Computed values

formula, symmetry, method, site-projected magnetic moment of Ni [Bohr magnetons]
orthorhombic NiCu, "Pnma, #62", r2SCAN, 0.51